Calculated properties

Formula & Case & Functional & Remark & Result \\
\hline
the reaction TaCl5* + SiCl3* → TaCl4* + SiCl4* on Si-terminated TaSi2(10-12) & - & harmonic transition-state theory on rev-vdW-DF2 & this method missed its lab check on barriers; the surface itself rearranges; the barrier may be far too high, as the path may not begin at the reactant's lowest pose; further bonds break past the saddle & log10 of the forward rate constant in s⁻¹ (200 °C, per site at unit coverages) -4.6; log10 of the forward rate constant in s⁻¹ (300 °C, per site at unit coverages) -1.7; log10 of the forward rate constant in s⁻¹ (400 °C, per site at unit coverages) 0.4; log10 of the backward rate constant in s⁻¹ (300 °C, per site at unit coverages) 3.0 \\
the reaction MoOCl3* → MoOCl2* + Cl* on Mo(321) & - & harmonic transition-state theory on optB88-vdW//rev-vdW-DF2 & the same calculation in rev-vdW-DF2 missed its lab check on barriers; it probably has a faster way to split; no saddle, as the path falls straight to the products & log10 of the forward rate constant in s⁻¹ (200 °C) 12.5; log10 of the forward rate constant in s⁻¹ (300 °C) 12.5; log10 of the forward rate constant in s⁻¹ (400 °C) 12.5; log10 of the backward rate constant in s⁻¹ (300 °C, per site at unit coverages) 5.8; log10 of the reaction probability per collision from the gas (300 °C) 0.0 \\
the reaction CNH* → CN* + H* on Cu(111) & - & harmonic transition-state theory on RPBE//rev-vdW-DF2 & - & log10 of the forward rate constant in s⁻¹ (200 °C) 2.8; log10 of the forward rate constant in s⁻¹ (300 °C) 4.6; log10 of the forward rate constant in s⁻¹ (400 °C) 5.8; log10 of the backward rate constant in s⁻¹ (300 °C, per site at unit coverages) 2.3 \\
reaction Cu(dmap)* → Cu* + dmap* on Al-terminated θ-CuAl2(001) & dmap: 1-dimethylamino-2-propoxide & harmonic transition-state theory on optB88-vdW//rev-vdW-DF2 & the same calculation in rev-vdW-DF2 missed its lab check on barriers; the saddle has no imaginary mode on a rigid slab; the surface itself rearranges & log10 of the forward rate constant in s⁻¹ (200 °C) 9.0; log10 of the forward rate constant in s⁻¹ (300 °C) 9.6; log10 of the forward rate constant in s⁻¹ (400 °C) 10.1 \\